Crystal; Space group; Case; Theory; Remark; Result
HfSiO4; I41/amd; Al on Si's site next to Ti on Hf's site, charge 0, spin 1/2, about Cs symmetry, nucleus: Al with 4 O at 1.70 to 1.83 Å, part of the defect, 1.83 Å from the atom with the most spin; r²SCAN on HSE06 geometries; the sign means little, as η is near 1; quadrupole coupling eQVzz/h of ²⁷Al 11.9 MHz
silicon-doped GaAlAs2 (P-4m2) containing 6.8×10²⁰ cm⁻³ of substitutional Si_Ga (6.25% of that sublattice); -; ordered alloy, periodic array of neutral dopants, at the undoped r2SCAN lattice, no spin-orbit coupling; DFT (r2SCAN); not checked against measurements; "Fermi level above the conduction band edge (undoped host with as many electrons in rigid bands) 0.440 eV; density of states at the Fermi level (undoped host with as many electrons in rigid bands) 5e+21 per eV per cm³"